First-principles data

Q: What does DFT-r2SCAN give for orthorhombic La5Ru2Ag2 in Cmce?
A: The nearest neighbours (La–Ru) is 2.81 Å and the nearest neighbours (La–Ag) is 3.21 Å.

Q: What does DFT-r2SCAN give for Ni3Pt2Sn4 in P3m1?
A: The nearest neighbours (Ni–Sn) is 2.41 Å and the nearest neighbours (Ni–Pt) is 2.58 Å.

Q: What does r2SCAN+rVV10 give for trigonal YAuSb in P3m1?
A: The nearest neighbours (Au–Sb) is 2.71 Å and the nearest neighbours (Y–Au) is 2.99 Å.

Task: estimate the DFT-r2SCAN result for La4Ni3C5 in C2/m.
Answer: nearest neighbours (C–C) 1.34 Å, nearest neighbours (Ni–C) 1.82 Å and nearest neighbours (La–C) 2.52 Å

Task: estimate the DFT-r2SCAN result for tetragonal Ti2Fe2CoIrGa2 in P-4m2.
Answer: nearest neighbours (Co–Ga) 2.51 Å, nearest neighbours (Fe–Ga) 2.51 Å, nearest neighbours (Ti–Fe) 2.52 Å and nearest neighbours (Ti–Ir) 2.56 Å

Task: estimate the DFT-r2SCAN result for orthorhombic BiFeSe in Pbca.
Answer: nearest neighbours (Fe–Se) 2.49 Å and nearest neighbours (Bi–Fe) 2.83 Å

Task: estimate the r2SCAN+rVV10 result for monoclinic K3GeSe3 in C2/m.
Answer: nearest neighbours (Ge–Se) 2.36 Å and nearest neighbours (K–Se) 3.24 Å

Task: estimate the DFT-r2SCAN result for tetragonal FeCoZn2 in P4mm.
Answer: nearest neighbours (Fe–Co) 2.41 Å, nearest neighbours (Co–Zn) 2.54 Å and nearest neighbours (Fe–Zn) 2.57 Å

Task: estimate the DFT-r2SCAN result for monoclinic Ca8PtAg2 in Cm.
Answer: nearest neighbours (Ca–Pt) 2.98 Å and nearest neighbours (Ca–Ag) 2.99 Å

Task: estimate the r2SCAN+rVV10 result for orthorhombic GaGeBr3 in Cmcm.
Answer: nearest neighbours (Ge–Br) 2.78 Å and nearest neighbours (Ga–Br) 3.04 Å

Task: estimate the DFT-r2SCAN result for hexagonal Ta4GaAlB2 in P-6m2.
Answer: nearest neighbours (Ta–B) 2.22 Å, nearest neighbours (Ta–Ga) 2.81 Å and nearest neighbours (Ta–Al) 2.86 Å

Q: What does DFT-r2SCAN give for tetragonal CaScAs in P4/nmm?
A: The nearest neighbours (Sc–As) is 2.90 Å and the nearest neighbours (Ca–As) is 3.09 Å.

Q: What does DFT-r2SCAN give for orthorhombic HfAgZn2 in Cmcm?
A: The nearest neighbours (Zn–Zn) is 2.45 Å, the nearest neighbours (Ag–Zn) is 2.57 Å and the nearest neighbours (Hf–Ag) is 2.85 Å.

Task: estimate the DFT-r2SCAN result for orthorhombic SrMn2S4 in Fdd2.
Answer: nearest neighbours (Mn–S) 2.31 Å and nearest neighbours (Sr–S) 2.87 Å

Q: What does r2SCAN+U give for Li4CuCo5O12 in C2/m?
A: The nearest neighbours (Co–O) is 1.85 Å, the nearest neighbours (Cu–O) is 1.88 Å and the nearest neighbours (Li–O) is 2.10 Å.

Q: What does r2SCAN+rVV10 give for monoclinic Ba3Mg2Bi4 in C2/m?
A: The nearest neighbours (Mg–Bi) is 2.94 Å, the nearest neighbours (Bi–Bi) is 3.01 Å and the nearest neighbours (Ba–Bi) is 3.50 Å.

Q: What does r2SCAN+rVV10 give for orthorhombic Rb2EuCl5 in Pnma?
A: The nearest neighbours (Eu–Cl) is 2.70 Å and the nearest neighbours (Rb–Cl) is 3.23 Å.

Task: estimate the r2SCAN+rVV10 result for triclinic PdC10N2H8Br2Cl2 in P-1.
Answer: nearest neighbours (H–C) 1.08 Å, nearest neighbours (N–C) 1.34 Å, nearest neighbours (C–C) 1.38 Å, nearest neighbours (C–Br) 1.88 Å, nearest neighbours (N–Pd) 2.02 Å and nearest neighbours (Pd–Cl) 2.31 Å

Task: estimate the DFT-r2SCAN result for HfZrCo2 in Cmcm.
Answer: nearest neighbours (Hf–Co) 2.74 Å and nearest neighbours (Zr–Co) 2.74 Å

Q: What does DFT-r2SCAN give for monoclinic Mg2PdAu8 in C2/m?
A: The nearest neighbours (Mg–Au) is 2.80 Å, the nearest neighbours (Pd–Au) is 2.84 Å and the nearest neighbours (Au–Au) is 2.85 Å.

Task: estimate the DFT-r2SCAN result for tetragonal ZrAg5 in P4/mmm.
Answer: nearest neighbours (Ag–Ag) 2.88 Å and nearest neighbours (Zr–Zr) 2.97 Å

Task: estimate the DFT-r2SCAN result for rhombohedral Ba3Mo2O6N2 in R-3m.
Answer: nearest neighbours (Mo–N) 1.72 Å, nearest neighbours (Mo–O) 1.83 Å, nearest neighbours (Ba–N) 2.67 Å and nearest neighbours (Ba–O) 2.75 Å

Task: estimate the DFT-r2SCAN result for BaAu2Sn4 in P42/mnm.
Answer: nearest neighbours (Au–Sn) 2.84 Å and nearest neighbours (Ba–Au) 3.57 Å

Task: estimate the DFT-r2SCAN result for Hf2Zn3Ga in Fmmm.
Answer: nearest neighbours (Zn–Zn) 2.44 Å, nearest neighbours (Zn–Ga) 2.47 Å, nearest neighbours (Hf–Zn) 2.90 Å and nearest neighbours (Hf–Ga) 2.92 Å

Q: What does DFT-r2SCAN give for trigonal RaMgCr2O8 in P-3m1?
A: The nearest neighbours (Cr–O) is 1.63 Å, the nearest neighbours (Mg–O) is 2.06 Å and the nearest neighbours (Ra–O) is 2.90 Å.

Task: estimate the DFT-r2SCAN result for CuF2 in Cmmm.
Answer: nearest neighbours (Cu–F) 1.85 Å

Task: estimate the DFT-r2SCAN result for rhombohedral YMgPd4In2 in R-3m.
Answer: nearest neighbours (Mg–Pd) 2.70 Å, nearest neighbours (Pd–In) 2.77 Å and nearest neighbours (Y–Pd) 2.90 Å

Task: estimate the DFT-r2SCAN result for Sc2CoRh in P4/mmm.
Answer: nearest neighbours (Sc–Co) 2.73 Å and nearest neighbours (Sc–Rh) 2.78 Å

Task: estimate the r2SCAN+rVV10 result for Ag2PbSbCl8 in P2/m.
Answer: nearest neighbours (Sb–Cl) 2.57 Å, nearest neighbours (Ag–Cl) 2.64 Å and nearest neighbours (Pb–Cl) 2.78 Å

Q: What does r2SCAN+U give for RbBaPuO4 in I4mm?
A: The nearest neighbours (Pu–O) is 2.02 Å, the nearest neighbours (Ba–O) is 2.67 Å and the nearest neighbours (Rb–O) is 2.72 Å.

Q: What does r2SCAN+rVV10 give for hexagonal Ca6NiSb2 in P-62m?
A: The nearest neighbours (Ca–Ni) is 3.01 Å and the nearest neighbours (Ca–Sb) is 3.18 Å.

Q: What does DFT-r2SCAN give for rhombohedral KCu4Sb2 in R-3m?
A: The nearest neighbours (Cu–Cu) is 2.53 Å, the nearest neighbours (Cu–Sb) is 2.58 Å and the nearest neighbours (K–Sb) is 3.54 Å.